First-principles data

1. Pd₅Zn₂As [Pbam]: r2SCAN optical absorption per unit volume of a small spherical particle in water between 400 and 700 nm 19 μm²/μm³, optical absorption per unit volume of a small spherical particle in water between 700 and 1350 nm 4.7 μm²/μm³
2. TaMoGaC [P-6m2]: r2SCAN optical absorption per unit volume of a small spherical particle in water between 400 and 700 nm 14 μm²/μm³, optical absorption per unit volume of a small spherical particle in water between 700 and 1350 nm 4.7 μm²/μm³
3. Ti₄Mo₃Ir [Pmmm]: r2SCAN optical absorption per unit volume of a small spherical particle in water between 400 and 700 nm 12 μm²/μm³, optical absorption per unit volume of a small spherical particle in water between 700 and 1350 nm 4.6 μm²/μm³
4. HfZr2N3 [P-3m1]: r2SCAN optical absorption per unit volume of a small spherical particle in water between 400 and 700 nm 70 μm²/μm³, optical absorption per unit volume of a small spherical particle in water between 700 and 1350 nm 0.65 μm²/μm³
5. CaZn3Si2 [C2/m]: r2SCAN optical absorption per unit volume of a small spherical particle in water between 400 and 700 nm 9.1 μm²/μm³, optical absorption per unit volume of a small spherical particle in water between 700 and 1350 nm 4.1 μm²/μm³
6. Ca₆Pd₅Pt [Cmmm]: r2SCAN optical absorption per unit volume of a small spherical particle in water between 400 and 700 nm 37 μm²/μm³, optical absorption per unit volume of a small spherical particle in water between 700 and 1350 nm 3.8 μm²/μm³
7. Ti4MoPd [P4/mmm]: r2SCAN optical absorption per unit volume of a small spherical particle in water between 400 and 700 nm 14 μm²/μm³, optical absorption per unit volume of a small spherical particle in water between 700 and 1350 nm 3.9 μm²/μm³
8. Ti₅CrRu₄ [P4/mmm]: r2SCAN optical absorption per unit volume of a small spherical particle in water between 400 and 700 nm 6.9 μm²/μm³, optical absorption per unit volume of a small spherical particle in water between 700 and 1350 nm 3.4 μm²/μm³
9. Ca₃ZnIn₃Ge₂ [P-62m]: r2SCAN optical absorption per unit volume of a small spherical particle in water between 400 and 700 nm 13 μm²/μm³, optical absorption per unit volume of a small spherical particle in water between 700 and 1350 nm 3.5 μm²/μm³
10. ScMgRhAu [F-43m]: r2SCAN optical absorption per unit volume of a small spherical particle in water between 400 and 700 nm 27 μm²/μm³, optical absorption per unit volume of a small spherical particle in water between 700 and 1350 nm 4.2 μm²/μm³
11. SrFeCoP2 [I-4m2]: r2SCAN optical absorption per unit volume of a small spherical particle in water between 400 and 700 nm 22 μm²/μm³, optical absorption per unit volume of a small spherical particle in water between 700 and 1350 nm 7.5 μm²/μm³
12. Y₄Ni₂Ag₅ [P2/m]: r2SCAN optical absorption per unit volume of a small spherical particle in water between 400 and 700 nm 23 μm²/μm³, optical absorption per unit volume of a small spherical particle in water between 700 and 1350 nm 6.0 μm²/μm³
13. Ru₅Zn₂B₄ [Pbam]: r2SCAN optical absorption per unit volume of a small spherical particle in water between 400 and 700 nm 11 μm²/μm³, optical absorption per unit volume of a small spherical particle in water between 700 and 1350 nm 4.1 μm²/μm³
14. La₃Ni₇Pd₂ [R-3m]: r2SCAN optical absorption per unit volume of a small spherical particle in water between 400 and 700 nm 13 μm²/μm³, optical absorption per unit volume of a small spherical particle in water between 700 and 1350 nm 3.9 μm²/μm³
15. Sc₂Pd₄Al₃ [Cmce]: r2SCAN optical absorption per unit volume of a small spherical particle in water between 400 and 700 nm 21 μm²/μm³, optical absorption per unit volume of a small spherical particle in water between 700 and 1350 nm 5.4 μm²/μm³
16. LaAu₂AlSi [P4/nmm]: r2SCAN optical absorption per unit volume of a small spherical particle in water between 400 and 700 nm 17 μm²/μm³, optical absorption per unit volume of a small spherical particle in water between 700 and 1350 nm 8.5 μm²/μm³